Calculated properties

According to HSE06-D3(BJ)//r2SCAN+rVV10 with a ωB97M-V cluster correction, the etch step (*O)3Si(OH) + H2O(g) → (*O)2Si(OH)2 + *OH (H2O breaking the Si-O back bond) on (10-10) face of α-quartz SiO2 carrying 7.6 vicinal silanol groups per nm² (1.31 nm² surface cell) (remark: r2SCAN+rVV10 missed its lab check on barriers) has an activation barrier relative to the adsorbed reactants of 2.15 eV, an E(TS) − E(separated reactants) of 1.54 eV and a reverse barrier of 1.39 eV.